According to CCSD(T)//ωB97X-D3(BJ), gaseous Si(NiPr2) (name: (diisopropylamido)silicon) (remark: not checked against measurements) has a vertical ionization energy of 6.21 eV and an adiabatic ionization energy of 5.90 eV.